Computed values

Calculations on the (100) surface of MgMnSi (P4/nmm) (3.8 Å film) with DFT-HSE06 (remark: doubtful: the result may owe much to the strain of another method's geometry) yield a maximum spin magnetic moment on a single atom of 3.545 μB.